According to scalar-relativistic Hartree-Fock, a neutral He atom interacting with a neutral Lu atom in vacuum (lowest state found, referenced to the free atoms) (remark: not checked against measurements) has a V(r = 0.8 Å) of 53.63 eV, a V(r = 0.9 Å) of 35.81 eV, a V(r = 1 Å) of 24.31 eV, a V(r = 1.1 Å) of 16.53 eV, a V(r = 1.2 Å) of 11.20 eV and a V(r = 1.3 Å) of 7.550 eV.
At the r²SCAN+rVV10//rev-vdW-DF2 level, the deposition of Mo(s) from MoCl4(g) and 4/3 SiH3CH3(g), releasing 4/3 SiCl3CH3(g) and 2 H2(g) (remark: this method missed its lab check, putting depositions too far uphill) shows an electronic reaction energy ΔEr of -2.83 eV, a reaction free energy ΔG(T = 200 °C, pi = 1 bar for each gas) of -3.13 eV, a reaction free energy ΔG(T = 300 °C, pi = 1 bar for each gas) of -3.18 eV and a reaction free energy ΔG(T = 400 °C, pi = 1 bar for each gas) of -3.24 eV.
At the r²SCAN+rVV10//rev-vdW-DF2 level, AlBrCl2* → AlBrCl* + Cl* on the Al-terminated Al3Ti(110) surface (remark: the same calculation in rev-vdW-DF2 missed its lab check) shows an intrinsic activation energy of the surface step, from the adsorbed reactant of 0.26 eV and an apparent activation energy relative to the gas-phase reactant of -1.93 eV.
According to r²SCAN on r²SCAN+rVV10 geometries, a C atom (in C4H9AlO; bonded to O and 2 C) of the adsorbed product of the step O-AlMe(OiPr)* + H → O-AlMe(OCMe2)* + H2 (earlier: AlMe2(OiPr) monomer binds at O-H and loses Me as CH4) on α-cristobalite SiO2(101) with 4.9 single silanols per nm² (coverage 0.61 per nm²) (remark: the product may have lower forms) has an initial-state Bader charge of C (no core hole) of 0.51 e, a net Bader charge of the core-ionized carbon atom, core-hole charge included of -0.34 e, a ground-state local spin moment of C of 0.45 μ_B, a local spin moment ms(C) with the core hole present of 0.49 μ_B and an increase in the adsorbate's Bader electron population with the core hole (an overestimate of the charge transfer) of 0.10.
At the DD-PBE0 on HSE06 geometries level, a N monovacancy (V_N) in cubic BN (charge 0, spin 1/2, about D2d symmetry, nucleus: B with 3 N at 1.53 to 1.60 Å, with the most spin, mean of 4 alike) (remark: the sign means little, as η is near 1) shows an e²qQ/h for ¹¹B of 0.79 MHz.
According to transition-state theory with Eckart tunneling on PW6B95-D3(BJ)//ωB97X-D3(BJ), the gas-phase reaction HfCpCl3 + Si(OCH3)(OSiH3)3 → Hf(CH3O)CpCl2 + SiCl(OSiH3)3 (second reactant: a molecular model of a methoxy group; surface modeled: silica) (remark: not checked against measurements; another of the model's groups binds in the highest saddle, which may lie too low) has a log10(k∞/cm³ molecule⁻¹ s⁻¹) at 100 °C of -22.7, a log10(k∞/cm³ molecule⁻¹ s⁻¹) at 200 °C of -21.9, a log10(k∞/cm³ molecule⁻¹ s⁻¹) at 300 °C of -21.3 and a log10(k∞/cm³ molecule⁻¹ s⁻¹) at 400 °C of -20.9.
At the rev-vdW-DF2//r²SCAN+rVV10 level, amorphous Ta2O5 with OH (rearranged, 0.8 HF adsorbed per nm²) (simulation cell with a 1.27 nm² cross-section parallel to the surface) (remark: one patch of a glass that a learned potential made) shows a modification-induced vacuum level shift, measured against the potential deep inside the slab of 0.31 eV.
According to a collision-limit estimate on ωB97M-V//PBE0-D3(BJ), the gas-phase reaction AlCpMe2 → AlMe2 + Cp (remark: not checked against measurements) has an upper limit of log10 k∞ (k∞ in s⁻¹) at 200 °C of -18.8, an upper limit of log10 k∞ (k∞ in s⁻¹) at 300 °C of -12.1 and an upper limit of log10 k∞ (k∞ in s⁻¹) at 400 °C of -7.4.
According to r²SCAN-D4//ωB97X-D3(BJ), the gas-phase reaction HfCp2Cl2 + cyclo[OSiH2OSiH2] → Hf(OSiH2OSiH2Cl)Cp2Cl (second reactant: a molecular model of a siloxane ring of two Si; surface modeled: silica) (remark: not checked against measurements) has a heat of reaction ΔH at 298 K of -121.0 kJ/mol.
According to scalar-relativistic Hartree-Fock, a neutral Rb atom interacting with a neutral Cs atom in vacuum (lowest state found, referenced to the free atoms) (remark: not checked against measurements) has a V(r = 2.4 Å) of 4.861 eV, a V(r = 2.6 Å) of 3.044 eV, a V(r = 2.8 Å) of 1.991 eV, a V(r = 3 Å) of 1.363 eV, a V(r = 3.25 Å) of 0.888 eV and a V(r = 3.5 Å) of 0.590 eV.
At the PBEsol ΔSCF on r²SCAN+rVV10 geometries level, a surface O atom (bonded to 2 Al, and to N of the adsorbate; accepting an H bond from O; 0.1 Å below the adsorbate-free surface's top heavy atom) beside reacted NH (turned into NH2 (with H from the slab, on O)) on hydroxylated α-Al2O3 (0001) facet with bridge-bonded OH at a surface concentration of 15.3/nm² (0.73 nm⁻² coverage) (remark: other products may be lower) shows an O 1s binding energy (referenced to the vacuum level of the adsorbate-free surface, calibrated to one measured line) of 536.26 eV and an O 1s binding energy shift relative to the substrate peak of 1.92 eV.
According to B3LYP-D4/C-PCM with no outer waters, aqueous [Ni(HSO4)(H2O)5]⁺ (octahedral, triplet, ligand bound by 1 sulfuryl O, protonated at sulfuryl O; ligand, in any protonation state: sulfate) has a highest ν_harm of 3823 cm^-1.
At the RPBE at r²SCAN's lattice level, Si on Hf's site next to Si on Hf's site in monoclinic HfO2 (P21/c) (charge 0, C1 symmetry, local vibrational mode: the 2nd highest of 2, mainly a stretch of O-Si) (remark: its lab check passed, but had no case like this; may lie within the host's longitudinal optical band) shows a wave number within the harmonic approximation of 847 cm^-1.
At the r2SCAN meta-GGA level, t-phase ZrO2 (space group P42/nmc) with 9.38 cation% Ce (0 GPa, Zr29Ce3O64 quasirandom supercell, single configuration) shows a shortest edge length of the pseudo-cubic unit cell of 5.125 Å, a median of the three pseudocubic lattice parameters of 5.129 Å and a maximum pseudocubic lattice parameter of 5.248 Å.
According to PBE0-D3(BJ)//ωB97X-D3(BJ), the gas-phase dissociative electron attachment e⁻ + Hf(NMe2)3(OiPr) → Hf(NMe2)2(OiPr)⁻ + NMe2 (remark: not checked against measurements) has a minimum energy thermochemically required for the reaction at 0 K of 3.80 eV.
According to B2GP-PLYP-D3(BJ)//ωB97X-D3(BJ), the gas-phase dissociative electron attachment e⁻ + SiH2(nPr) → SiH2 + nPr⁻ (remark: not checked against measurements) has a minimum energy thermochemically required for the reaction at 0 K of 2.77 eV.